1. anatase TiO2, iron on the titanium site, charge +1, spin 3/2, about D2d symmetry, nucleus: Ti with 6 O at 1.91 to 2.01 Å, 3.8 Å from the atom with the most spin, mean of 4 alike: PBEsol on HSE06 geometries (remark: hardly checked against measurements for such a metal; a lower, rearranged state exists) A_iso(⁴⁷Ti) -0.47 MHz, ⁴⁷Ti anisotropic hyperfine coupling b (A∥ = a + 2b) -0.19 MHz
2. 4H-SiC, gold on the carbon site, 4H polytype, hexagonal (h) C site, charge +3, no free-carrier scattering, 1e20 defects/cm³, averaged over directions: r²SCAN + T-matrix and Boltzmann transport (remark: this method missed its lab check on dopants that give free carriers; the defect's scattering is probably a little low) lattice thermal conductivity at room temperature with defect scattering from force-constant changes only 209 W m⁻¹ K⁻¹
3. an extra Mg atom in amorphous Ta2O5, charge +2, mean over cells' lowest sites: DFT (r2SCAN) (remark: this method missed its lab check; a learned potential made the glass) d_min(Mg–X), X = any neighbouring atom 1.99 Å
4. ScF3(100) (5-fold-coordinated site), reaction Sc* + 3 F* + 3 HBr(g) → Sc vacancy + ScBr3(g) + 3 HF(g) at a top Sc atom (originally bonded to 5 F), 1.62 nm² cell: rev-vdW-DF2//r²SCAN+rVV10 (remark: r2SCAN+rVV10 missed its lab check on which materials etch; the vacancy's form may be peculiar to r2SCAN+rVV10) overall energy of reaction per atom etched 5.51 eV
5. elementary step CC(C)CHCHCC* + * → CCHCHC(C)C* + C* on Ru(10-15): RPBE//rev-vdW-DF2 (remark: not checked against measurements) reaction energy E_rxn, non-interacting separate adsorbates 0.32 eV
6. amorphous In-Ga-Zn oxide (In:Ga:Zn = 3:2:1), O atom (bonded to 3 In and 1 Ga; 2.40 Å from the defect) at interstitial H (charge -1; as H on metal; nearest metals Ga at 1.8 Å, In at 2.0 Å, Zn at 2.4 Å, In at 2.5 Å and Ga at 2.8 Å): DFT (r2SCAN) (remark: such values missed their lab check; a learned potential made the glass; usually not the lowest form at this charge; includes a lasting rearrangement of the glass) C_Q (e²qQ/h) of ¹⁷O 2.14 MHz, electric-field-gradient (EFG) asymmetry η 0.54
7. bare Cu(111), reaction Mo(MeCp)(CO)2(NO) → Mo(MeCp)(CO)(NO)* + CO* (Mo(MeCp)(CO)2(NO) = dicarbonyl(methylcyclopentadienyl)(nitrosyl)molybdenum), 0.88 nm² cell, gas at 10 Pa: transition-state theory on r²SCAN+rVV10 (remark: this method missed its lab check on sticking probabilities; a lower path may exist; the saddle may be that of another motion; with estimated vibrations) Arrhenius activation energy referenced to the adsorbed state at 250 °C 0.72 eV, log10 of the forward prefactor in s⁻¹ at 250 °C, with the adsorbed state as the initial state 13.3, log10(k/s⁻¹) from the adsorbed state at 250 °C 6.3, log10 of the backward rate constant (s⁻¹) at 250 °C 1.0, log10 of the one-way (forward) rate per site in s⁻¹ at 250 °C, with no reverse reaction 3.7
8. Ti2N (P42/mnm), Si impurity, rich limits set by the pure elements or spontaneous vacancies, ignoring other compounds: optB86b-vdW on r²SCAN geometries (remark: the same calculation in r2SCAN missed its lab check) equilibrium activation energy for diffusion by the Ti vacancy mechanism, relative to its most stable site (Ti-rich limit) 7.48 eV, Q (V_Ti mechanism, equilibrium, N-rich, from the most stable site) 3.43 eV
9. hydrogen-containing amorphous carbon (36 at.% H, cell formula C96H54), one CO2 molecule, at one cell's bottleneck, centred 1.74 Å from the nearest atom of the undisturbed glass, closest contact C to H 1.78 Å: r²SCAN on r²SCAN+rVV10 geometries (remark: not checked against measurements; the glass is a bond-switching model; for the intact gas, which may also react with the glass) gas permeation barrier, taken as the maximum insertion energy along the easiest path through the glass with respect to the free gas 2.51 eV, energy barrier for diffusion along the easiest path through the glass (highest point minus lowest-energy site) 2.61 eV
10. process RuOBr(g) + e⁻ → RuBr(g) + O⁺(g) + 2e⁻: PBE0-D3(BJ)//ωB97X-D3(BJ) (remark: not checked against measurements; a ground state's spin is unsure) thermochemical threshold at 0 K 18.36 eV
11. bare monoclinic HfO2(001), surface O atom (bonded to 2 Hf; 0.3 Å below the surface's top heavy atom; one of 8 alike): r²SCAN+rVV10 (remark: the surface is metastable, as it has a lower form) shortest O–Hf bond 1.99 Å, distance from O to its farthest bonded Hf neighbor 2.08 Å
12. unsupported (-111) nanosheet comprising 3 cationic layers of m-ZrO2 (P21/c), with 4 H2O taken up on each face per 44 Å² cell: PBEsol on r²SCAN+rVV10 geometries (remark: the same calculation in r2SCAN+rVV10 missed its lab check) surface energy γ (mean of both faces, relative to the crystal and free H2O at 0 K) -0.49 J/m2, ΔE_ads per H2O vs. the bare slab (exothermic if negative) -1.088 eV
13. AlF overlayer on W(110), 1.14 nm² cell: rev-vdW-DF2 surface work function at 10.5 adsorbates/nm² 5.13 eV, mean net charge per adsorbate from Bader analysis, coverage 10.5 per nm² 0.55 e, surface work function at 11.4 adsorbates/nm² 5.17 eV, mean net charge per adsorbate from Bader analysis, coverage 11.4 per nm² 0.62 e, surface work function at 12.3 adsorbates/nm² 5.48 eV, mean net charge per adsorbate from Bader analysis, coverage 12.3 per nm² 0.63 e
14. β-Si3N4(0001) with NH2 and NH coverages of 6.0 and 6.0 nm⁻², band of the Si-N stretch of NH2 bonded to Hf and Si (mixed with the motion of the slab's own bonds; one mode per cell) at the reacting site after the step N-H* + Hf(NMe2)4 → N-Hf(NMe2)3* + HNMe2, 1.5 nm² cell: rev-vdW-DF2 (remark: the product may have lower forms) average length of the stretching bonds 1.773 Å
15. In,Ta-codoped polar orthorhombic HfO2 (Pca2₁) with 6.25% In and 6.25% Ta on the cation sites, stress-free, one quasi-random Hf28In2Ta2O64 cell: r²SCAN+rVV10 volume per cation site 33.08 Å3, average polar anion displacement relative to the fluorite structure 0.285 Å
16. the gas-phase reaction RuF3 + NH3 → RuF2(NH2) + HF: r²SCAN-D4//PBE0-D3(BJ) (remark: not checked against measurements; a ground state's spin is unsure) 298 K reaction enthalpy -11.1 kJ/mol
17. ZrB2 (P6/mmm), copper on the boron site: optB86b-vdW on r²SCAN geometries (remark: not checked against measurements; may not be converged with the cell's size) solution energy of Cu relative to bulk Cu and bulk B 2.51 eV
18. Al(CH2CHCH2)(C2H5)2(a) → Al(CH2CHCH2)(C2H5)(a) + C2H5(a), CoAl(110), Al/Co termination: harmonic transition-state theory on RPBE//rev-vdW-DF2 (remark: a bond is so stretched that an adsorbate may be little more than its pieces; close to its periodic image, so may depend on the cell's size; the barrier may be far too high, as the path may not begin at the reactant's lowest pose; the path may not begin at the reactant's pose) log10 kf(200 °C) in s⁻¹ 3.8, log10 kf(300 °C) in s⁻¹ 5.1, log10 kf(400 °C) in s⁻¹ 5.9
19. HF on amorphous SiO2 with 4.1 Si-CH3 groups/nm², coverage 0.69 per nm², intact: RPA@PBEsol//r²SCAN+rVV10 (remark: not checked against measurements; one small patch, and a learned potential made the glass) ΔE_ads (negative means binding) -0.31 eV
20. gas-phase dissociation Rh(NH2)(chd) → Rh(NH2) + chd, chd: 1,3-cyclohexadiene: PBE0-D3(BJ)//ωB97X-D3(BJ) (remark: not checked against measurements) bond dissociation energy D_0 2.96 eV
21. bare MgO (100) substrate, N atom (bonded to 2 H and N, and to Mg of the surface; one of 2 alike) of intact adsorbed N2H4, coverage 0.71 per nm²: r²SCAN ΔSCF on r²SCAN+rVV10 geometries (remark: not checked against measurements) ΔBE(N 1s) vs. N bonded to 2 H and N in N2H4(g) -0.18 eV, initial-state contribution to the N 1s core-level shift relative to N bonded to 2 H and N in gas-phase N2H4 1.22 eV, final-state contribution to the N 1s core-level shift relative to N bonded to 2 H and N in gas-phase N2H4 -1.40 eV
22. the reaction acac* + N2H4* → Hacac* + NH2NH* on Rh(111), Hacac: acetylacetone (enol), acac: acetylacetonate: harmonic transition-state theory on optB88-vdW//rev-vdW-DF2 (remark: the same calculation in rev-vdW-DF2 missed its lab check on barriers; a lower minimum lies just before the saddle) log₁₀(k1/s⁻¹), forward step, per site with θ = 1 for each adsorbed reactant, T = 200 °C 10.2, log₁₀(k1/s⁻¹), forward step, per site with θ = 1 for each adsorbed reactant, T = 300 °C 10.5, log₁₀(k1/s⁻¹), forward step, per site with θ = 1 for each adsorbed reactant, T = 400 °C 10.7
23. Zr4Al3 (P6/mmm), zirconium-site vacancy: RPBE + transition-state theory with r²SCAN vibrations (remark: the same calculation in r2SCAN missed its lab check on diffusion in compounds; a lower path may exist) log10 of the basal-plane defect diffusion coefficient in cm²/s at 300 °C -25.4
24. polar orthorhombic (Pca21) Hf0.5Zr0.5O2 with Sn on 6.25% of the cation sites, stress-free, one quasi-random Hf15Zr15Sn2O64 cell, uniform polarization reversal with oxygen crossing the cation planes, through Pbcm: DFT (LDA) (remark: not checked against measurements) polarisation switching barrier 147.1 meV per formula unit, energy of the polarization-reversed state with respect to the starting state, for a fixed dopant arrangement 0.5 meV per formula unit, Psp (half the switching charge along c) 68.0 μC/cm²